We ran r2SCAN on HSE06 geometries on a defect pair of a native gallium interstitial and a nitrogen-on-oxygen substitution in monoclinic Ga₂O₃ (charge +1, spin 1/2, on the O site with 3 Ga at a mean 1.87 Å, about Cs symmetry, nucleus: N with 4 Ga at 1.87 to 1.98 Å, part of the defect, 1.96 Å from the atom with the most spin) (remark: this charge is never the stable one; in a test radical the isotropic part was over 25% off the all-electron value) and found that its ¹⁴N Fermi contact hyperfine constant is -0.54 MHz and its axial part b of the ¹⁴N hyperfine interaction (A∥ = a_iso + 2b) is 0.10 MHz.
We ran a mean-field microkinetic model on RPBE//rev-vdW-DF2 (worse than guessing on published processes) on TiSi₂ deposited by thermal ALD (Ti(C₆H₆)₂ pulse, then Si₃H₈ pulse) on Si/Ti-terminated C54-TiSi₂(131) (axes a < b < c) (doses: 10 Pa for 2 s then 100 Pa for 10 s, with 5 s purges) (remark: this model missed its lab check; the model has no sink for the precursor's carbon, so any that stays limits growth; saturation is unsure, as dense layers rebuild the surface; no growth of TiSi2; that may be false, as this functional puts deposition too far uphill) and found that its net growth per cycle (GPC) of Si at 100 °C is 0.00 atoms/nm², its net growth per cycle (GPC) of Ti at 100 °C is 0.00 atoms/nm², its net growth per cycle (GPC) of Si at 200 °C is 0.00 atoms/nm², its net growth per cycle (GPC) of Ti at 200 °C is 0.00 atoms/nm², its net growth per cycle (GPC) of Si at 300 °C is 0.00 atoms/nm² and its net growth per cycle (GPC) of Ti at 300 °C is 0.00 atoms/nm².